Compound, Symmetry, Theory, Mean distance from Lu to its 7 nearest neighbours [Å]
F4 In1 Lu3 O4, P1, r²SCAN, 2.246